formula  symmetry  case  theory  average DOS within approximately ±0.4 eV of the Fermi level [states/eV per atom]  spin polarization near the Fermi level [%]  total spin magnetic moment of the cell [μ_B]  maximum site-projected spin moment [μ_B]
Fe4RhPt  F-43m  neutral O interstitial, 24-atom cell  SOGGA11  1.191  18.01  37.91  2.425